First-principles data

Formula; System; Theory; Total magnetic moment per atom [Bohr magnetons per atom]; observed
L12 PtNi3; constrained to the PtCu3 lattice; PW91; 0.6; unstrained PtNi3 (Cu3Au type, Pm-3m): saturation moment per atom = 0.415 μB (0 K, ordered state)
MnSiS3; isolated sheet, constrained to the ZnSiS3 lattice; rev-vdW-DF2; 0.5; -